r2SCAN+rVV10 run on monoclinic Ba12Pt5As (C2/m) finished: electrons per atom (filled shells, Ba 5p) = 6.0, band centre from the Fermi level (filled shells, Ba 5p) = -14.17 eV, electrons per atom (filled shells, Pt 5d) = 9.5, band centre from the Fermi level (filled shells, Pt 5d) = -2.99 eV, electrons per atom (filled shells, As 4s) = 1.8, band centre from the Fermi level (filled shells, As 4s) = -9.74 eV
r2SCAN+rVV10 run on monoclinic Bi2TeSeI2 (Pm) finished: hole mass (at 5° from c) = 1.1 m_e, hole mass (along b) = 1.3 m_e, hole mass (at 5° from the normal to the bc plane) = 2.2 m_e
DFT (r2SCAN) run on orthorhombic W2CrAl (Immm) finished: mean Bader basin volume (W) = 19.1 Å³, mean Bader basin volume (Cr) = 12.4 Å³, mean Bader basin volume (Al) = 8.3 Å³
DFT (r2SCAN) run on rhombohedral Al3C (R-3m) finished: wavelength (dip in reflectance) = 420 nm, reflectance (dip in reflectance) = 58 %